DFT results

We ran PBEsol on La2Au4GaSb (#166) (+2.4% equibiaxial strain in (10-10)) and found that its strain along the (10-10) plane normal is -3.371 %.
When SnPbSe2 (R-3m) (-2.4% biaxial strain in the (10-10) plane) is calculated with PBEsol, the strain along the (10-10) plane normal is 2.289 %.
We ran PBEsol on Cd4SeTe3 (R3m) (+2% biaxial strain in the (10-10) plane) and found that its strain along the (10-10) plane normal is -2.033 %.
When Li2ClI (#166) (-3.6% equibiaxial strain in (10-10)) is calculated with LDA, the strain along the (10-10) plane normal is 2.920 %.
When Cd5Zn2SSe6 (#160) (+1.5% equibiaxial strain in (10-10)) is calculated with PBEsol, the strain along the (10-10) plane normal is -1.557 %.
When CdMgSTe (#160) (+1% equibiaxial strain in (10-10)) is calculated with PBE, the strain along the (10-10) plane normal is -0.916 %.
When Ta4CrC5 (R-3m) (-0.5% biaxial strain in the (10-10) plane) is calculated with PBEsol, the strain along the (10-10) plane normal is 0.327 %.
We ran PBEsol on YSc2InN4 (#166) (-1% equibiaxial strain in (10-10)) and found that its strain along the (10-10) plane normal is 0.591 %.
When Co3NiSi8 (#166) (+1% equibiaxial strain in (10-10)) is calculated with PBE, the strain along the (10-10) plane normal is -0.893 %.
When Cs4HfZrI12 (R-3m) (+2% biaxial strain in the (10-10) plane) is calculated with PBEsol, the strain along the (10-10) plane normal is -1.261 %.
We ran PBE on GeSiCSn (R3m) (-1.2% biaxial strain in the (10-10) plane) and found that its strain along the (10-10) plane normal is 1.123 %.
When In2Ga3PSb4 (#160) (-2% equibiaxial strain in (10-10)) is calculated with PBE, the strain along the (10-10) plane normal is 1.521 %.